| Formula | Space group | Theory | Result |
|---|---|---|---|
| Ga2Ni6Sc3 | Im-3m | r²SCAN | ⟨V_Bader⟩(Sc) 12.9 Å^3; ⟨V_Bader⟩(Ni) 13.6 Å^3; ⟨V_Bader⟩(Ga) 17.6 Å^3 |
| Ga4MnBeSe8 | P-4 | r²SCAN | ⟨V_Bader⟩(Be) 2.6 Å^3; ⟨V_Bader⟩(Mn) 14.9 Å^3; ⟨V_Bader⟩(Ga) 14.6 Å^3; ⟨V_Bader⟩(Se) 32.0 Å^3 |
| Y2SnTe | R-3m | r2SCAN+rVV10 | ⟨V_Bader⟩(Y) 17.3 Å^3; ⟨V_Bader⟩(Sn) 42.4 Å^3; ⟨V_Bader⟩(Te) 42.3 Å^3 |
| Ni10ZnP3 | P-3m1 | r²SCAN | ⟨V_Bader⟩(Ni) 10.6 Å^3; ⟨V_Bader⟩(Zn) 11.6 Å^3; ⟨V_Bader⟩(P) 12.0 Å^3 |
| Y3La4S8 | C2/m | r2SCAN+rVV10 | ⟨V_Bader⟩(La) 21.4 Å^3; ⟨V_Bader⟩(Y) 16.0 Å^3; ⟨V_Bader⟩(S) 29.6 Å^3 |
| Ir6RhFe3 | P2_1/m | r²SCAN | ⟨V_Bader⟩(Fe) 9.4 Å^3; ⟨V_Bader⟩(Rh) 13.0 Å^3; ⟨V_Bader⟩(Ir) 15.8 Å^3 |
| Ga8Pd3Sr3 | Immm | r²SCAN | ⟨V_Bader⟩(Sr) 18.3 Å^3; ⟨V_Bader⟩(Pd) 21.9 Å^3; ⟨V_Bader⟩(Ga) 20.2 Å^3 |
| Na7O2Br3 | I4/mmm | r²SCAN | ⟨V_Bader⟩(Na) 9.5 Å^3; ⟨V_Bader⟩(O) 21.4 Å^3; ⟨V_Bader⟩(Br) 44.5 Å^3 |
| V2BiGdO8 | I-4m2 | r²SCAN | ⟨V_Bader⟩(Gd) 14.1 Å^3; ⟨V_Bader⟩(Bi) 16.0 Å^3; ⟨V_Bader⟩(V) 7.5 Å^3; ⟨V_Bader⟩(O) 15.4 Å^3 |
| Al3GaPt4Y2 | P-4m2 | r²SCAN | ⟨V_Bader⟩(Y) 15.4 Å^3; ⟨V_Bader⟩(Pt) 29.1 Å^3; ⟨V_Bader⟩(Ga) 14.3 Å^3; ⟨V_Bader⟩(Al) 6.8 Å^3 |
| RhPtTe2 | Amm2 | r²SCAN | ⟨V_Bader⟩(Pt) 22.6 Å^3; ⟨V_Bader⟩(Rh) 19.6 Å^3; ⟨V_Bader⟩(Te) 24.7 Å^3 |
| SnIr2BaSb | P2_1/m | r²SCAN | ⟨V_Bader⟩(Ba) 24.3 Å^3; ⟨V_Bader⟩(Ir) 25.0 Å^3; ⟨V_Bader⟩(Sn) 20.4 Å^3; ⟨V_Bader⟩(Sb) 21.8 Å^3 |
| ZnCd4Ca3O8 | C2/m | r²SCAN | ⟨V_Bader⟩(Ca) 11.0 Å^3; ⟨V_Bader⟩(Cd) 14.3 Å^3; ⟨V_Bader⟩(Zn) 10.3 Å^3; ⟨V_Bader⟩(O) 13.2 Å^3 |
| Ru2Si | Cm | r²SCAN | ⟨V_Bader⟩(Ru) 14.7 Å^3; ⟨V_Bader⟩(Si) 10.3 Å^3 |
| SrPd5As2 | Immm | r²SCAN | ⟨V_Bader⟩(Sr) 18.2 Å^3; ⟨V_Bader⟩(Pd) 18.5 Å^3; ⟨V_Bader⟩(As) 17.1 Å^3 |
| Ga2Ba2SiO7 | P2_1 | r²SCAN | ⟨V_Bader⟩(Ba) 24.3 Å^3; ⟨V_Bader⟩(Ga) 9.1 Å^3; ⟨V_Bader⟩(Si) 2.9 Å^3; ⟨V_Bader⟩(O) 16.5 Å^3 |
| Ga2Au4MgBa | R-3m | r²SCAN | ⟨V_Bader⟩(Ba) 27.2 Å^3; ⟨V_Bader⟩(Mg) 5.3 Å^3; ⟨V_Bader⟩(Au) 26.2 Å^3; ⟨V_Bader⟩(Ga) 16.6 Å^3 |
| K2TlAgBr4 | Cmcm | r2SCAN+rVV10 | ⟨V_Bader⟩(K) 21.0 Å^3; ⟨V_Bader⟩(Tl) 34.0 Å^3; ⟨V_Bader⟩(Ag) 23.6 Å^3; ⟨V_Bader⟩(Br) 41.6 Å^3 |
| CrON | C2/m | r²SCAN | ⟨V_Bader⟩(Cr) 7.2 Å^3; ⟨V_Bader⟩(O) 9.7 Å^3; ⟨V_Bader⟩(N) 8.3 Å^3 |
| Pd4La2GeP3 | P4mm | r²SCAN | ⟨V_Bader⟩(La) 20.5 Å^3; ⟨V_Bader⟩(Pd) 17.6 Å^3; ⟨V_Bader⟩(Ge) 17.0 Å^3; ⟨V_Bader⟩(P) 17.6 Å^3 |
| Y3MnC3 | Cmcm | r²SCAN | ⟨V_Bader⟩(Y) 15.0 Å^3; ⟨V_Bader⟩(Mn) 14.9 Å^3; ⟨V_Bader⟩(C) 17.3 Å^3 |
| PaBi3Cs3Se8 | R-3m | r2SCAN+rVV10 | ⟨V_Bader⟩(Cs) 38.3 Å^3; ⟨V_Bader⟩(Bi) 23.9 Å^3; ⟨V_Bader⟩(Pa) 21.7 Å^3; ⟨V_Bader⟩(Se) 37.3 Å^3 |
| Zr3HfO | Pm-3m | r²SCAN | ⟨V_Bader⟩(Hf) 25.7 Å^3; ⟨V_Bader⟩(Zr) 19.1 Å^3; ⟨V_Bader⟩(O) 10.3 Å^3 |
| Mn2Pd8Te | Immm | r²SCAN | ⟨V_Bader⟩(Mn) 11.4 Å^3; ⟨V_Bader⟩(Pd) 17.3 Å^3; ⟨V_Bader⟩(Te) 17.6 Å^3 |